Calculated properties

Calculations on an ordered monolayer of the aminosilane C11H19NSi (O-H* + R-SiMe2(NMe2) → O-SiMe2R* + HNMe2, R = benzyl) on SiO2(0001) (α-quartz, 9.7 geminal SiOH/nm²) (1.95 molecules per nm², 2 per cell) with optB88-vdW on rev-vdW-DF2 geometries (remark: not checked against measurements) yield an average reaction energy per adsorbate (uncoated surface and gas as reference, negative = favourable) of -1.10 eV.